Simulation summary

With optB88-vdW//rev-vdW-DF2, we obtain for the reaction Ni(iPr-dad)2* → Ni(CH3CH(CH3)NCHCHNC(CH3)CH3)(iPr-dad)* + H* on Al/Ni-terminated NiAl(110) precovered with 21.9 Ni per nm² (1.64 nm² cell, iPr-dad: 1,4-diisopropyl-1,4-diazabutadiene) (remark: the same calculation in rev-vdW-DF2 missed its lab check on clean surfaces' barriers) a transition-state energy relative to the adsorbed reactant of 0.76 eV and an E_a,app (from the gas-phase reactant) of -2.15 eV.
With rev-vdW-DF2, we obtain for the reaction MoH2Cp2* → MoH2(Cp)* + (Cp)* on Si-terminated tetragonal MoSi2(112) precovered with 19.4 Mo per nm² (1.65 nm² cell) (remark: this method missed its lab check on clean surfaces' barriers; an adsorbate's ring lies on the surface, and has nearly left its metal; an adsorbed state may be short-lived; the surface itself rearranges; DFT didn't follow the whole path) a transition-state energy relative to the adsorbed reactant of 0.44 eV.
With optB88-vdW//rev-vdW-DF2, we obtain for SiH2Cl2* → SiH2Cl* + Cl* over RuSi(110) in the CsCl structure type, Ru/Si-terminated, carrying 3.1 PF3/nm² (0.97 nm² surface supercell) (remark: the same calculation in rev-vdW-DF2 missed its lab check on clean surfaces' barriers; it may split as it lands; the barrier may be too high, as the path starts above the reactants' lowest state) a transition-state energy relative to the adsorbed reactant of 0.72 eV.
With r2SCAN+rVV10//rev-vdW-DF2, we obtain for the reaction Ru(Me-amd)2(CO)2* → Ru(CH3NC(CH3)NCH2)(Me-amd)(CO)2* + H* on Ru(0001) precovered with 4.4 C2H5 per nm² (1.59 nm² cell, Me-amd: N,N'-dimethylacetamidinate) (remark: the same calculation in rev-vdW-DF2 missed its lab check on clean surfaces' barriers; the layer rearranges into a higher form than its reference, and a lower one may exist; the search may have missed a lower arrangement of the layer) a transition-state energy relative to the adsorbed reactant of 0.53 eV and an E_a,app (from the gas-phase reactant) of -2.02 eV.
With rev-vdW-DF2, we obtain for the dissociation of adsorbed WO2Cl2 into adsorbed WO2Cl and Cl on I-covered, Si-terminated tetragonal WSi2(112) (5.6 I nm⁻²) (1.24 nm² surface supercell) (remark: this method missed its lab check on clean surfaces' barriers; the surface itself rearranges; the layer rearranges into a lower form than its reference; an adsorbed state may be short-lived; the saddle has no imaginary mode on a rigid slab; counts from the reactant's rearranged layer; the top may be too high, as its layer is in a higher form than the reactant's; may include a further rebuilding of the surface) a transition-state energy relative to the adsorbed reactant of 0.54 eV.
With rev-vdW-DF2, we obtain for the step Ir(1,5-COD)(Cp)* ⟶ Ir(cyclo[CCHCHCHCH])(1,5-COD)* + H* on the (100) surface of Ir (cod: 1,5-cyclooctadiene) (remark: this method missed its lab check) a transition-state energy relative to the adsorbed reactant of 0.39 eV and an E_a,app (from the gas-phase reactant) of -1.39 eV.
With optB88-vdW//rev-vdW-DF2, we obtain for the reaction Ru(EtCp)2* → Ru(cyclo[C(CHCH3)CHCHCHCH])(EtCp)* + H* on Al-terminated RuAl(100) precovered with 2.5 CH3 per nm² (1.61 nm² surface supercell) (remark: the same calculation in rev-vdW-DF2 missed its lab check on clean surfaces' barriers) a transition-state energy relative to the adsorbed reactant of 1.39 eV and a coverage-induced shift of the transition-state energy from its clean-surface value, both relative to the gas phase of -0.24 eV.
With rev-vdW-DF2, we obtain for Mo(CO)6* → Mo(CO)5* + CO* on Mo(321) (remark: this method missed its lab check) a transition-state energy relative to the adsorbed reactant of 0.02 eV and an E_a,app (from the gas-phase reactant) of -5.33 eV.
With r2SCAN+rVV10//rev-vdW-DF2, we obtain for the reaction CH2C* → CH2* + C* on Al-terminated Ni2Al3(10-11) (remark: the same calculation in rev-vdW-DF2 missed its lab check) a transition-state energy relative to the adsorbed reactant of 1.82 eV.
With optB88-vdW//rev-vdW-DF2, we obtain for the MoCl5* → MoCl4* + Cl* step on Si-terminated Mo3Si(110) at a N(CH3)2 precoverage of 3.0 nm⁻² (1.35 nm² surface supercell) (remark: the same calculation in rev-vdW-DF2 missed its lab check on clean surfaces' barriers; the layer rearranges into a higher form than its reference, and a lower one may exist) a transition-state energy relative to the adsorbed reactant of 0.17 eV, an E_a,app (from the gas-phase reactant) of -3.01 eV and a coverage-induced shift of the transition-state energy from its clean-surface value, both relative to the gas phase of 0.48 eV.
With rev-vdW-DF2, we obtain for the reaction SiH2Cl2* → SiH2Cl* + Cl* on Si-terminated MnP-type RhSi(011) (axes b < a < c) precovered with 8.8 Cl per nm² (1.58 nm² cell) (remark: this method missed its lab check on clean surfaces' barriers) a transition-state energy relative to the adsorbed reactant of 1.68 eV and an E_a,app (from the gas-phase reactant) of 1.36 eV.
With rev-vdW-DF2, we obtain for the reaction Rh(C2H4)(Cp)* → Rh(Cp)* + C2H4* on Rh(100) (remark: this method missed its lab check; a bond is so stretched that an adsorbate may be little more than its pieces; a pose with a barely broken bond is lower; the barrier may be far too high, as the path may not begin at the reactant's lowest pose) a transition-state energy relative to the adsorbed reactant of 0.64 eV.
With optB88-vdW//rev-vdW-DF2, we obtain for the reaction Ti(N(CH3)2)4* → Ti(N(CH3)2)3* + N(CH3)2* on Si-terminated C54-TiSi2(111) precovered with 13.2 H per nm² (1.82 nm² cell) (remark: the same calculation in rev-vdW-DF2 missed its lab check on clean surfaces' barriers; the surface itself rearranges; the layer rearranges into a lower form than its reference; the layer has a lower arrangement that the search missed; counts from the reactant's rearranged layer; the top may be too high, as its layer is in a higher form than the reactant's; the search may have missed a lower arrangement of the layer; may include a further rebuilding of the surface) a transition-state energy relative to the adsorbed reactant of 1.66 eV.
Calculations on the elementary step CH3I* + * → CH3* + I* on Mo5Si3(110) with Si termination with RPBE//rev-vdW-DF2 yield a transition-state energy relative to the adsorbed reactant of 0.76 eV and an E_a,app (from the gas-phase reactant) of 0.63 eV.
With optB88-vdW//rev-vdW-DF2, we obtain for the reaction CH2NH2* → CHNH2* + H* on Al/Cu-terminated η2-CuAl(001) (axes b < c < a) (remark: the same calculation in rev-vdW-DF2 missed its lab check; a much lower path may exist) a transition-state energy relative to the adsorbed reactant of 1.70 eV.
Calculations on the surface reaction AlCl3(ads) → AlCl2(ads) + Cl(ads) on Al/Sc-terminated Al3Sc(111) initially covered with N(CH3)2 at 4.3 per nm² (1.16 nm² surface supercell) with rev-vdW-DF2 (remark: this method missed its lab check on clean surfaces' barriers; the layer rearranges into a higher form than its reference, and a lower one may exist; the saddle has no imaginary mode on a rigid slab; the surface itself rearranges) yield a transition-state energy relative to the adsorbed reactant of 0.31 eV.
Calculations on CHCHCHC(a) → CCHCHC(a) + H(a) on the Pt(111) facet with r2SCAN+rVV10//rev-vdW-DF2 (remark: the same calculation in rev-vdW-DF2 missed its lab check) yield a transition-state energy relative to the adsorbed reactant of 0.29 eV.
With rev-vdW-DF2, we obtain for the reaction Ni(dmap)2* → Ni(CH3N(CH3)CHCH(CH3)O)(dmap)* + H* on Ni/Si-terminated NiSi(111) precovered with 1.3 dmap per nm² (1.54 nm² cell, dmap: 1-dimethylamino-2-propoxide) (remark: this method missed its lab check on clean surfaces' barriers; further bonds break past the saddle) a transition-state energy relative to the adsorbed reactant of 1.66 eV and an E_a,app (from the gas-phase reactant) of -2.62 eV.
With optB88-vdW//rev-vdW-DF2, we obtain for the reaction Co(iPr-amd)2* → Co(CH3CH(CH3)NC(CH3)NC(CH3)CH3)(iPr-amd)* + H* on Co/Si-terminated CoSi(100) precovered with 20.5 Co per nm² (1.56 nm² cell, iPr-amd: N,N'-diisopropylacetamidinate) (remark: the same calculation in rev-vdW-DF2 missed its lab check on clean surfaces' barriers) a transition-state energy relative to the adsorbed reactant of 0.87 eV, an E_a,app (from the gas-phase reactant) of -4.21 eV and a coverage-induced shift of the transition-state energy from its clean-surface value, both relative to the gas phase of -0.61 eV.
Calculations on HfH(NH2)F(a) → HfH(NH2)(a) + F(a) on HfN(100)-Hf/N with RPBE//rev-vdW-DF2 yield a transition-state energy relative to the adsorbed reactant of 1.03 eV.
Calculations on SiHF(a) → SiH(a) + F(a) on CoSi2(110)-Co/Si with optB88-vdW//rev-vdW-DF2 (remark: the same calculation in rev-vdW-DF2 missed its lab check) yield a transition-state energy relative to the adsorbed reactant of 0.68 eV.
Calculations on the reaction Zr(cyclo[C(CH3)CHCCHCH])(CH3O)(MeCp)(CH3)* → Zr(CH3O)(MeCp)(CH3)* + cyclo[C(CH3)CHCCHCH]* on Al-terminated D023-ZrAl3(110) with optB88-vdW//rev-vdW-DF2 (remark: the same calculation in rev-vdW-DF2 missed its lab check) yield a transition-state energy relative to the adsorbed reactant of 0.56 eV.
Calculations on Ta(CH3)3Cl2(a) → Ta(CH2)(CH3)2Cl2(a) + H(a) on Si-terminated TaSi2(10-12) predosed to a coverage of 7.9 Cl atoms/nm² (1.53 nm² surface supercell) with r2SCAN+rVV10//rev-vdW-DF2 (remark: the same calculation in rev-vdW-DF2 missed its lab check on clean surfaces' barriers; the surface itself rearranges; the layer rearranges into a lower form than its reference; counts from the reactant's rearranged layer; the top may be too high, as its layer is in a higher form than the reactant's; may include a further rebuilding of the surface) yield a transition-state energy relative to the adsorbed reactant of 2.44 eV.
Calculations on the surface reaction cyclo[CH(SiI2)CHCHCHCH](ads) → Cp(ads) + SiI2(ads) on Si-terminated HfSi(210) (b < c < a setting) with RPBE//rev-vdW-DF2 yield a transition-state energy relative to the adsorbed reactant of 0.42 eV.